Calculated properties

crystal  case  theory  remark  molecular adsorption energy (negative if bound) [eV]
amorphous Al2O3 film surface with an areal OH density of 7.2/nm²  H2 adsorbed on a full inhibitor layer of pivalic acid (bound by tBuCOOH + OH* → C5H9O2* + H2O; 3.6 per nm²), 1.11 nm² surface unit cell  optB88-vdW//r2SCAN+rVV10  r2SCAN+rVV10 missed its lab check on layers' densities and losses; one patch of a glass that a learned potential made; the slab has a lower form  -0.07